PET-OMat-S+D3(BJ) (machine-learned potential) gives Ge2Sn3S4Se6 (space group P3m1) a polycrystalline shear modulus in the Voigt-Reuss-Hill approximation of 15.77 GPa, a Hill-averaged Young's modulus of 41.10 GPa, an elastic stiffness constant C11 of 107.7 GPa, an elastic stiffness constant C12 of 39.88 GPa, an elastic stiffness constant C13 of 22.77 GPa and an elastic stiffness constant C33 of 24.02 GPa.